Calculated properties

Compound & Space group & Theory & Result \\
\hline
BaLa2TiN4 & Cmcm & r2SCAN & percent a-axis strain at 1% volumetric strain 0.34; axial strain εb (%) at a volume strain of 1% 0.37; linear strain along c (%) per 1% increase in volume 0.29 \\
Pd3Te2 & Cmcm & r2SCAN & percent a-axis strain at 1% volumetric strain 0.38; axial strain εb (%) at a volume strain of 1% 0.47; linear strain along c (%) per 1% increase in volume 0.15 \\
Sc2Rh4ZnGa & P4/mmm & r2SCAN & percent a-axis strain at 1% volumetric strain 0.33; linear strain along c (%) per 1% increase in volume 0.34 \\
MgBe2Se3 & Cc & r2SCAN & percent a-axis strain at 1% volumetric strain 0.34; axial strain εb (%) at a volume strain of 1% 0.30; linear strain along c (%) per 1% increase in volume 0.37 \\
CdI2-type HfSe2 & - & r2SCAN+rVV10 & percent a-axis strain at 1% volumetric strain 0.14; linear strain along c (%) per 1% increase in volume 0.71 \\
AgZn2AlTe4 & I-42m & r2SCAN+rVV10 & percent a-axis strain at 1% volumetric strain 0.34; linear strain along c (%) per 1% increase in volume 0.32 \\
Dion–Jacobson CsBa2Nb3O10 & - & r2SCAN & percent a-axis strain at 1% volumetric strain 0.11; linear strain along c (%) per 1% increase in volume 0.77 \\
Bi4O7 & P-1 & r2SCAN & percent a-axis strain at 1% volumetric strain 0.37; axial strain εb (%) at a volume strain of 1% 0.50; linear strain along c (%) per 1% increase in volume 0.17 \\
hexagonal perovskite BaNiO3 & - & r2SCAN+U & percent a-axis strain at 1% volumetric strain 0.37; linear strain along c (%) per 1% increase in volume 0.25 \\
Gd2CBr & P63/mmc & r2SCAN & percent a-axis strain at 1% volumetric strain 0.31; linear strain along c (%) per 1% increase in volume 0.39 \\
CaCu4Al8 & I4/mmm & r2SCAN & percent a-axis strain at 1% volumetric strain 0.34; linear strain along c (%) per 1% increase in volume 0.32 \\
MnFe3Si8 & P4/mmm & r2SCAN & percent a-axis strain at 1% volumetric strain 0.38; linear strain along c (%) per 1% increase in volume 0.23 \\